{"compound": "amorphous In-Ga-Zn oxide (In:Ga:Zn = 4:1:1)", "system": "mean spectrum of 8 random O atoms, defect-free, quenched sample 7, 1 eV broadening, energy scale calibrated to ZnO's measured peak", "method": "r2SCAN with half a core hole", "remark": "not checked against measurements; a learned potential made the glass", "peak cross-section of the O K-edge absorption (1st of 2 peaks) [Mb]": 0.92, "peak cross-section of the O K-edge absorption (2nd of 2 peaks) [Mb]": 0.90}
{"compound": "silicon (100) surface, initially bare with p(2×2) buckled dimers, with 6.8 × 10¹⁴ S atoms/cm² adsorbed", "system": "1.18 nm² slab cell", "method": "HSE06//r2SCAN+rVV10", "remark": "a rebuilt layer, which a real surface needn't reach; r2SCAN+rVV10 missed its lab check on level shifts", "shift of the vacuum level from the unmodified surface (against the potential deep in the slab) [eV]": 0.66}
{"compound": "the first transition state in the aqueous cleavage of the Si-O bond of Si(OSiH3)2(OH)-OH (a cluster model of SiO2) by HF2⁻ with NH4⁺", "system": "3 further explicit waters, etchant at 1 mol/L, its parts already together, associative path; at this point: Si-F forms", "method": "ωB97M-V/SMD//B3LYP-D4", "Si-O Wiberg bond order (bond to the leaving group)": 0.70, "intrinsic atomic orbital charge on the central Si [e]": 1.89, "intrinsic atomic orbital charge on the leaving O [e]": -0.87, "Si-F Wiberg bond order (forming bond)": 0.24}
{"compound": "4H-silicon carbide", "system": "complex formed by gallium at the silicon position and hydrogen in an interstitial position, 4H polytype, charge -1, spin 1/2, on the quasi-cubic site of Si, about Cs symmetry, nucleus: Ga with 4 C at 1.99 to 2.01 Å, part of the defect, 2.42 Å from the atom with the most spin", "method": "DD-PBE0 on HSE06 geometries", "remark": "this charge is never the stable one; the isotropic part lacks core polarization", "isotropic ⁶⁹Ga hyperfine coupling a [MHz]": 75.0, "axial ⁶⁹Ga hyperfine coupling b (A∥ = a + 2b) [MHz]": 3.93}
{"compound": "a-In-Zn-O (cation ratio In:Zn = 2:1)", "system": "mean spectrum of 8 random O atoms, defect-free, melt-quenched sample 7, broadened by 1 eV, energy scale aligned to the experimental peak of ZnO", "method": "r2SCAN with half a core hole", "remark": "such values missed their lab check; a learned potential made the glass", "onset of the O K-edge absorption (where the cross-section reaches 0.25 Mb) [eV]": 531.29, "centroid of the O K-edge absorption (over 528 to 548 eV) [eV]": 538.38, "peak energy of the O K-edge absorption (1st of 2 peaks) [eV]": 533.5, "peak energy of the O K-edge absorption (2nd of 2 peaks) [eV]": 537.0}
{"compound": "disilicon dinitride oxide (Si₂N₂O)", "space_group": "#36", "system": "sinoite, c < b < a, (100) plane sheared along [001], other stress components allowed to relax", "method": "HSE06 on r2SCAN geometries", "remark": "on a coarse k-mesh that may miss the band edges", "band gap (at r2SCAN's highest stress) [eV]": 5.08}
{"compound": "B4 zinc oxide", "system": "complex formed by copper at the zinc position and a zinc vacancy, spin magnetic moments of 4 and 3 μB in charge states +1 and 0, respectively", "method": "HSE06", "remark": "the spin is unsure; such energies were too low in their lab check", "vertical emission energy if radiative (electron capture at charge +1) [eV]": 1.44, "vertical photoionization energy (hole release from charge +1) [eV]": 1.11}
{"compound": "anatase titanium dioxide", "space_group": "#141", "system": "vanadium at the titanium position, spin magnetic moments of 1 and 0 μB in charge states +2 and +1, respectively", "method": "HISS", "remark": "the same atoms are lower as another defect; the host also self-traps holes; such values missed their lab check", "vertical photoionization energy (hole release from charge +2) [eV]": 2.89}
{"compound": "otherwise clean Ge(001)-2×1", "system": "reaction SiH2CH3* → SiH(CH3)* + H* (decomposition of an adsorbed fragment; the group's H moves to a surface Ge atom that is two bonds from its site, and its Si atom bonds to a surface Ge atom that is two bonds from its site) at the two atoms of one dimer (Ge-SiH2CH3 and Ge-H), 2.56 nm² cell", "method": "RPBE//r2SCAN+rVV10", "remark": "not checked against measurements", "reaction energy [eV]": 0.28, "reaction energy (to the product, at the best site found) [eV]": 0.09}
{"compound": "HZO (HfZrO₄)", "space_group": "#65", "system": "calcium at the zirconium position", "method": "r2SCAN", "Bader charge of the Ca atom (defect charge 0) [e]": 1.57, "Bader charge of the Ca atom (defect charge -2) [e]": 1.58}
{"compound": "β-gallium oxide", "system": "complex formed by iron at the gallium position and germanium at the gallium position, charge +1, spin 5/2, on the Ga site with 4 O at a mean 1.84 Å and the Ga site with 6 O at a mean 2.00 Å, about C1 symmetry, nucleus: Fe with 6 O at 1.93 to 2.22 Å, part of the defect and with the most spin", "method": "r2SCAN on HSE06 geometries", "net spin on the atom (in its Voronoi cell) [electrons]": 4.195}
{"compound": "2H-aluminum nitride", "system": "silver at the aluminum position, charge state +1, 3 unpaired electrons, free-carrier scattering neglected, defect concentration 1 × 10²⁰ cm⁻³, directionally averaged", "method": "HSE06 (partly with r2SCAN force constants) + T-matrix and Boltzmann transport", "remark": "the same calculation in r2SCAN missed its lab check on dopants that give free carriers; the defect's scattering is probably a little low; leaves out scattering by the defect's spin or reorientation; from a small supercell, whose images affect the defect strongly", "lattice thermal conductivity at 200 K [W/(m K)]": 159, "lattice thermal conductivity at 400 K [W/(m K)]": 97.6, "lattice thermal conductivity at 600 K [W/(m K)]": 72.2}
{"compound": "attack of the F⁻ ion on Si(SiH₃)₃–Br (a cluster mimicking halogen-etched silicon) with Si–Br bond cleavage under aqueous conditions", "system": "4 added explicit waters, c(etchant) = 1 mol/L, along the associative path", "method": "ωB97M-V/SMD//B3LYP-D4", "remark": "this method missed its lab check; no saddle was found, so a constrained structure stands in for it", "Gibbs energy of the first transition state relative to the separated reactants (Si-F forms, 25 °C) [kJ/mol]": 22.2, "Gibbs energy of the second transition state relative to the separated reactants (Si-Br breaks, 25 °C) [kJ/mol]": -39.7}
{"compound": "complex of a regular Si–Si bond and added F close to the Si(001)–SiO₂ interface (structural model 2)", "system": "d_int = 1.9 Å (in Si, from interface #1)", "method": "HSE06", "remark": "one site in one model; shallow levels aren't counted; the passivant doesn't stay bonded at the defect; the defect moves or rebonds away from this site; its rebonding leaves an atom further out short of a bond", "stable charge with the Fermi level at the VBM of Si [e]": 1, "stable charge with the Fermi level at the CBM of Si [e]": -1}
{"compound": "a-Ga-Zn-O (cation ratio Ga:Zn = 2:1)", "system": "O atom (bonded to 2 Ga and 1 Zn; 3.30 Å from the defect) at interstitial H (charge -1; as a hydroxyl; nearest metals Ga at 2.4 Å, Zn at 2.7 Å, Ga at 2.8 Å, Ga at 3.0 Å and Ga at 3.0 Å)", "method": "r2SCAN", "remark": "not checked against measurements; a learned potential made the glass; metals trap two of the electrons; without the cell's charged background, about 0.2 eV higher per unit of positive charge; with the core hole its sign may differ", "initial-state O 1s binding-energy shift (relative to its element's mean in the defect-free film) [eV]": -0.16, "initial-state O 1s binding-energy shift (relative to the same atom without the defect) [eV]": 0.01}
{"compound": "intact Al-O bond near the interface of a-Al₂O₃ on SnO(001)", "system": "0.4 Å into the amorphous Al2O3 from interface 1, total charge 0, reaction: Al-O + HF → Al-F + H-O", "method": "HSE06+D3(BJ)", "remark": "one path at one site in one model; the bonds that change differ from those named; an end point may not be fully relaxed; may include a change elsewhere in the stack; not checked against measurements", "energy of the final state relative to the neutral site alone and HF in the gas [eV]": -1.03}
{"compound": "gas-phase dissociative ionization e⁻ + Pt(CO)2(PMe3) → Pt(CO)(PMe3)⁺ + CO + 2 e⁻", "method": "r2SCAN-D4//ωB97X-D3(BJ)", "remark": "not checked against measurements", "thermochemical threshold energy at 0 K [eV]": 8.85}
{"compound": "amorphous InGaZnO4 of low density (5.24 g/cm³)", "system": "O atom (of a hydroxyl; neighbours In at 2.17 Å (which has 6 O), In at 2.17 Å (6 O); H at 0.973 Å; 0.97 Å from the defect) at interstitial H (charge +1; as a hydroxyl; nearest metals In at 2.4 Å, In at 2.6 Å, Ga at 2.9 Å, Ga at 3.0 Å and Zn at 3.2 Å), 1 eV broadening, energy scale calibrated to ZnO's measured peak", "method": "r2SCAN with a full core hole", "remark": "such values missed their lab check; a learned potential made the glass", "onset of the O K-edge absorption (where the cross-section reaches 0.25 Mb) [eV]": 533.36, "centroid of the O K-edge absorption (over 528 to 548 eV) [eV]": 539.04, "peak energy of the O K-edge absorption (1st of 2 peaks) [eV]": 535.5, "peak energy of the O K-edge absorption (2nd of 2 peaks) [eV]": 540.1}
{"compound": "short-circuited Hf(0001)/Pca2_1-Hf₀.₅Zr₀.₅O₂(001)/Hf(0001) heterostructure", "system": "8 cation planes thick, ordered alloy, hcp Hf strained to fit the film, abrupt single-domain model, polarization counted from cubic fluorite, polarized from bottom to top, with one O moved from the film's outermost layer into the electrode at the bottom interface, one per 79 Å², neutral cell", "method": "PBEsol with a finer k-mesh on r2SCAN+rVV10 geometries", "remark": "the same calculation in r2SCAN+rVV10 missed its lab check; the electrode is strained by up to 5.1%", "energy to move that O into the electrode [eV]": 0.05}
{"compound": "amorphous In-Ga-Zn oxide (In:Ga:Zn = 2:1:3)", "system": "Ga atom (bonded to 4 O; 3.26 Å from the defect) at an O vacancy holding one H (charge +1; as H on metal; the missing O was bonded to 1 Ga and 2 Zn; nearest metals Ga at 1.8 Å, Zn at 1.9 Å, Zn at 2.1 Å, Zn at 2.9 Å and Ga at 3.3 Å)", "method": "LAK on r2SCAN geometries", "remark": "such values missed their lab check; a learned potential made the glass", "quadrupole coupling C_Q of ⁷¹Ga [MHz]": 9.4}
{"compound": "amorphous SiO₂ with an OH coverage of 4.1 nm⁻²", "system": "etch step (*O)3Si(OH) + HF(g) + NH3(g) → (*O)3SiF + H2O(g) + NH3(g) (HF replacing OH, with NH3 as the proton's relay), Si site with initial Si–O bond lengths of 1.59, 1.61, 1.64 and 1.65 Å, cell area 1.45 nm²", "method": "ωB97M-V//r2SCAN+rVV10", "remark": "not checked against measurements; a proton is already shared or passed in the adsorbed state; one patch of a glass that a learned potential made; one site of one small amorphous model; the surface is metastable, as it has a lower form", "co-adsorption energy of both molecules before reaction (negative if bound) [eV]": -1.61}
{"compound": "second transition state for Ge–Si bond cleavage in the SiGe cluster model GeH(OH)₂-SiH₃ by HF and H₃O⁺ in aqueous solution", "system": "3 further explicit waters, etchant at 1 mol/L, its parts already together, associative path; at this point: Ge-Si breaks and 4 H transfers", "method": "B3LYP-D4/C-PCM", "Ge-Si distance (bond to the leaving group) [Å]": 3.195, "magnitude of the imaginary frequency [cm-1]": 190}
{"compound": "dissociation of adsorbed HCOOH into adsorbed HCOO and H on PF₃-precovered Rh(111) (3.0 PF₃ per nm²)", "system": "slab cell with a surface area of 1.01 nm²", "method": "r2SCAN+rVV10//rev-vdW-DF2", "remark": "not checked against measurements; the slab's lower magnetic state isn't used", "reaction energy (each species adsorbed separately) [eV]": -0.76}
{"compound": "TiN", "space_group": "Fm-3m", "system": "ordered alloy with W on 1 of 8 Ti sites, neutral Ti7WN8 cell of symmetry Fm-3m", "method": "RPBE", "mean lattice constant a (of the host's cell) [Å]": 4.282}
{"compound": "m-zirconia", "system": "nickel at the zirconium position, charge +2, spin 1, about C1 symmetry, nucleus: O with 1 Ni at 1.86 Å and 2 Zr at 2.11 to 2.17 Å, 2.59 Å from the atom with the most spin", "method": "r2SCAN on HSE06 geometries", "remark": "a lower, rearranged state exists; in a test radical the isotropic part was over 25% off the all-electron value", "isotropic ¹⁷O hyperfine coupling a [MHz]": -3.86, "axial ¹⁷O hyperfine coupling b (A∥ = a + 2b) [MHz]": -3.92}
{"compound": "RP-phase Ca₄Zr₃O₁₀", "system": "(001) film at +2% biaxial strain, space group Pc, the ideal Ruddlesden-Popper cell's axes a ≤ b, single domain at 0 K and fixed strain", "method": "LDA", "remark": "not checked against measurements; the Ruddlesden-Popper cell can't hold tilts that may lower it", "lowest principal static permittivity": 22.2, "middle principal static permittivity": 30.3, "highest principal static permittivity": 31.1}
{"compound": "gaseous WOF4", "system": "name: tetrafluorooxotungsten", "method": "binary-encounter-Bethe (BEB) theory on G0W0 levels//ωB97X-D3(BJ)", "remark": "not checked against measurements", "total electron-impact ionization cross section at 15 eV [Å²]": 0.0384, "total electron-impact ionization cross section at 20 eV [Å²]": 1.33, "total electron-impact ionization cross section at 30 eV [Å²]": 4.34, "total electron-impact ionization cross section at 50 eV [Å²]": 7.62, "total electron-impact ionization cross section at 70 eV [Å²]": 9.05, "total electron-impact ionization cross section at 100 eV [Å²]": 9.75}
{"compound": "cubic indium oxide", "system": "complex formed by aluminum at the indium position and zinc at the indium position, charge 0, spin 1/2, on the In site with 6 O at a mean 2.18 Å and the In site with 6 O at a mean 2.19 Å, about C1 symmetry, nucleus: In with 6 O at 2.13 to 2.27 Å, 4.89 Å from the atom with the most spin", "method": "HSE06", "remark": "a lower, rearranged state exists; the sign means little, as η is near 1", "quadrupole coupling eQVzz/h of ¹¹⁵In [MHz]": -96.7, "field-gradient asymmetry η": 1}
{"compound": "amorphous Ga-Zn oxide (Ga:Zn = 1:5)", "system": "Zn atom (bonded to 4 O at 1.95 to 2.09 Å) (the lower in coupling of 2 such), defect-free, quenched sample 6", "method": "r2SCAN with semicore states", "remark": "such values missed their lab check; a learned potential made the glass", "quadrupole coupling C_Q of ⁶⁷Zn [MHz]": 36.6}
{"compound": "gas-phase ligand exchange between VOCl₃ and AlI₃ to form VOCl₂I and AlClI₂", "method": "PBE0-D3(BJ)//ωB97X-D3(BJ)", "remark": "not checked against measurements", "reaction enthalpy at 298 K [kJ/mol]": -7.3}
{"compound": "gaseous Si(OSiH3)", "system": "name: (siloxo)silicon", "method": "G0W0@ωB97X-D3(BJ)//ωB97X-D3(BJ)", "remark": "not checked against measurements", "binding energy of occupied level 1 (counted from the highest, with levels of like energy grouped) [eV]": 6.9, "binding energy of occupied level 2 (counted from the highest, with levels of like energy grouped) [eV]": 11.2, "binding energy of occupied level 3 (counted from the highest, with levels of like energy grouped) [eV]": 12.0, "binding energy of occupied level 4 (counted from the highest, with levels of like energy grouped) [eV]": 12.3, "binding energy of occupied level 5 (counted from the highest, with levels of like energy grouped) [eV]": 12.4, "binding energy of occupied level 6 (counted from the highest, with levels of like energy grouped) [eV]": 12.7}
{"compound": "layered hexagonal phase of AlN containing boron at 16.7% and lutetium at 16.7% of the cation sites, constrained to stay flat", "system": "relaxed lattice parameters and positions (zero stress), one Al₃₂B₈Lu₈N₄₈ SQS, no configurational averaging", "method": "r2SCAN+rVV10", "remark": "not checked against measurements", "lattice constant a [Å]": 3.265, "lattice constant c [Å]": 4.637}